Simulation summary

ZrNiGa (space group P-62m) was studied in r²SCAN, where its pressure coefficient dω/dp of the highest optical phonon equals 3.3 cm-1/GPa, its mode gamma of the highest-energy phonon equals 2.11, its min. Grüneisen γ (modes ≥ 50 cm-1) equals 1.2 and its bulk modulus B equals 153 GPa. ScRh3 (space group Pm-3m) was studied in r²SCAN, where its pressure coefficient dω/dp of the highest optical phonon equals 2.8 cm-1/GPa, its mode gamma of the highest-energy phonon equals 2.36, its min. Grüneisen γ (modes ≥ 50 cm-1) equals 1.9 and its bulk modulus B equals 204 GPa. Gd3CuO6 (space group P-1, #2) was studied in r²SCAN, where its pressure coefficient dω/dp of the highest optical phonon equals 6.9 cm-1/GPa, its mode gamma of the highest-energy phonon equals 1.43 and its bulk modulus B equals 130 GPa. Within r²SCAN, ZrNi2P2 (space group I4/mmm, #139) is found to have a pressure coefficient dω/dp of the highest optical phonon of 7.0 cm-1/GPa, a mode gamma of the highest-energy phonon of 2.92, a min. Grüneisen γ (modes ≥ 50 cm-1) of 1.97 and a bulk modulus B of 188 GPa.